{"compound": "heavily germanium-doped GaN (P63mc, 2.78% of the nitrogen replaced, 1.2×10²¹ dopant atoms/cm³)", "system": "periodic neutral impurities, r2SCAN lattice of the undoped host, spin-orbit coupling neglected", "method": "HSE06 on r2SCAN geometries", "remark": "not checked against measurements", "computed mean energy of the third-lowest minority-spin impurity band in the gap (above the valence band edge) [eV]": 1.98, "computed bottom of the third-lowest minority-spin impurity band in the gap (above the valence band edge) [eV]": 1.93, "computed top of the third-lowest minority-spin impurity band in the gap (above the valence band edge) [eV]": 2.14, "filling of the third-lowest minority-spin impurity band in the gap [%]": 25, "share on Ge of the third-lowest minority-spin impurity band in the gap [%]": 31, "share on Ge's neighbors of the third-lowest minority-spin impurity band in the gap [%]": 26}
{"compound": "amorphous HfO2 with 6.7 OH per nm²", "system": "ZrCl4 adsorbed, 1.19 nm² cell", "method": "transition-state theory on r2SCAN+rVV10", "remark": "not checked against measurements; includes a surface proton's move; one patch of a glass that a learned potential made", "Arrhenius parameter Ea of molecular desorption at 250 °C [eV]": 2.63, "log10(A_des / s⁻¹) for molecular desorption at 250 °C": 18.9, "log10 of the rate constant for non-dissociative desorption in s⁻¹ at 150 °C": -12.4, "log10 of the rate constant for non-dissociative desorption in s⁻¹ at 250 °C": -6.4, "log10 of the rate constant for non-dissociative desorption in s⁻¹ at 350 °C": -2.3, "log10 of the rate constant for non-dissociative desorption in s⁻¹ at 450 °C": 0.6}
{"compound": "gas-phase reaction Ir(thd)(chd) + NH3 → Ir(NH2)(chd) + Hthd", "system": "chd: 1,3-cyclohexadiene, thd: 2,2,6,6-tetramethyl-3,5-heptanedionato", "method": "ωB97M-V//PBE0-D3(BJ)", "remark": "not checked against measurements", "reaction enthalpy ΔHr at T = 298 K [kJ/mol]": 106.1, "Gibbs free energy change of the reaction at 298 K and 1 bar [kJ/mol]": 91, "Gibbs free energy change of the reaction at 500 K and 1 bar [kJ/mol]": 79, "Gibbs free energy change of the reaction at 700 K and 1 bar [kJ/mol]": 67}
{"compound": "amorphous Al2O3 film surface with an areal OH density of 7.2/nm²", "system": "full inhibitor layer of butanoic acid (bound by nPrCOOH + OH* → C4H7O2* + H2O), 1.11 nm² supercell, coverage of 4.5 molecules/nm²", "method": "ωB97M-V//r2SCAN+rVV10", "remark": "r2SCAN+rVV10 missed its lab check on layers' densities and losses; one patch of a glass that a learned potential made; the slab has a lower form", "mean ΔEr per molecule [eV]": -0.64, "reaction energy of putting back the most weakly held molecule [eV]": -0.71}
{"compound": "elementary step CH3C(CH3)O* + * → CH3CCH3* + O* on W(110)", "method": "r2SCAN+rVV10//rev-vdW-DF2", "remark": "not checked against measurements", "reaction energy with each species adsorbed separately [eV]": -1.50}
{"compound": "L10 PdCd", "method": "r2SCAN + Boltzmann transport with electron-phonon scattering", "remark": "this method missed its lab check", "phonon-limited electrical resistivity along a at 295 K [μΩ·cm]": 4.31, "c-axis phonon-limited resistivity at 295 K [μΩ·cm]": 2.21, "phonon-limited resistivity 3/Tr(σ) at 295 K [μΩ·cm]": 3.28, "EMFP at 295 K (ρλ product / phonon-limited resistivity) [nm]": 35.4}
{"compound": "a free-standing (10-10) film of 6 cation layers cut from α (corundum, R-3c) Ga2O3", "system": "indexed on a 5.0 × 5.0 × 13.4 Å cell, bare", "method": "r2SCAN+rVV10", "remark": "not checked against measurements", "cation interlayer distance d_1,2, counted from the surface and averaged over the two sides of the slab [Å]": 0.978, "cation interlayer distance d_2,3, counted from the surface and averaged over the two sides of the slab [Å]": 1.746, "cation interlayer distance d_3,4, counted from the surface and averaged over the two sides of the slab [Å]": 1.232}
{"compound": "aqueous equilibrium [SiF4(OH)]⁻ + HF ⇌ [SiF5(H2O)]⁻", "method": "PBE0-D3(BJ)/SMD//B3LYP-D4 with no outer waters", "remark": "not checked against measurements, and ωB97M-V/SMD's mean absolute error on binding constants is 8.1 log units", "logarithm of the equilibrium constant (log_10 K) at 25 °C": 3.3}
{"compound": "substitutional Cl at the O site in an amorphous HfO2 stack between TaN(001) electrodes with 4.8 extra O/nm²", "system": "2.0 angstrom from the electrode's outer atomic plane at interface no. 1, bonding partners 2 Hf and 1 Ta, 8.0×10¹³ per square centimetre", "method": "DFT (r2SCAN)", "remark": "one site in one model; includes a wider rearrangement of the stack; only its sign was checked against measurements", "electron barrier shift (positive for an increase in effective work function) [eV]": -0.18}
{"compound": "amorphous InGaZnO4 quenched at 3 K/ps", "system": "metal with the most spin at interstitial H (charge 0; with a neutral H atom or a hole on O)", "method": "LAK on r2SCAN geometries", "remark": "a learned potential made the glass; the isotropic part lacks core polarization; such forms are almost never the stable ones; some sites ionize in HSE06", "isotropic ⁶⁷Zn hyperfine coupling (mean over 12 sites where that is Zn) [MHz]": -49.0, "isotropic ⁶⁷Zn hyperfine coupling (lowest of 12 sites where that is Zn) [MHz]": -68.0, "isotropic ⁶⁷Zn hyperfine coupling (highest of 12 sites where that is Zn) [MHz]": -17.0, "scatter (1σ) of the isotropic ⁶⁷Zn hyperfine coupling (over 12 sites where that is Zn) [MHz]": 15}
{"compound": "a free-standing (011) film of 8 cation layers cut from polar orthorhombic (Pca21) Hf0.5Zr0.5O2", "system": "polar axis c, Hf and Zr in alternate planes, with 1 × (F⁻ added on the positive face and O replaced by F on the negative face) per 37 Å² cell", "method": "r2SCAN+rVV10", "remark": "not checked against measurements", "effective coordination number (ECoN) of cation layer 1 from the positive polar face": 5.5, "effective coordination number (ECoN) of cation layer 2 from the positive polar face": 6.5, "effective coordination number (ECoN) of cation layer 3 from the positive polar face": 6.8, "effective coordination number (ECoN) of cation layer 4 from the positive polar face": 6.7, "effective coordination number (ECoN) of cation layer 5 from the positive polar face": 6.7, "effective coordination number (ECoN) of cation layer 6 from the positive polar face": 6.7}
{"compound": "gaseous PtI", "system": "name: platinum monoiodide", "method": "r2SCAN-D4//ωB97X-D3(BJ)", "remark": "not checked against measurements; includes a large, rough spin-orbit shift; probably a little low, as the bonds to iodine come out too short", "VEA [eV]": 2.33}
{"compound": "cleavage of the Ru(CO)4–I bond in gas-phase RuI(CO)4", "method": "ωB97M-V//ωB97X-D3(BJ)", "remark": "not checked against measurements", "bond cleavage energy at 0 K [eV]": 1.94}
{"compound": "amorphous In-Ga-Zn oxide (In:Ga:Zn = 3:1:1)", "system": "O atom (bonded to 1 Ga and 2 Zn; 1.65 Å from the defect) at interstitial H (charge +1; as a hydroxyl; nearest metals Zn at 2.4 Å, Zn at 2.4 Å, In at 2.6 Å, Zn at 2.8 Å and Zn at 2.9 Å)", "method": "DFT (r2SCAN)", "remark": "such values missed their lab check; a learned potential made the glass", "electric quadrupole coupling constant C_Q of the O-17 nucleus [MHz]": -3.80, "quadrupolar asymmetry": 0.70}
{"compound": "SiH2Br2/α-cristobalite SiO2(101), single-silanol density 4.9 nm⁻²", "system": "molecularly adsorbed at 0.61 per nm²", "method": "r2SCAN+rVV10", "net charge of the adsorbed species by Bader partitioning [e]": 0.04, "shift in the local vacuum level above the surface upon adsorption [eV]": -0.21}
{"compound": "initially clean Rh(111) after adsorption of 8.0 H atoms per nm²", "system": "reaction 1/2 H2(g) → H(surface), 0.75 nm² supercell", "method": "r2SCAN+rVV10", "remark": "this method missed its lab check; its electronic state is in doubt; r2SCAN+rVV10's magnetism here may be an artefact", "coverage-averaged reaction energy, 0 → this coverage [eV]": -0.62, "mean differential reaction energy over the coverage step from 5.4 per nm² to this coverage [eV]": -0.60}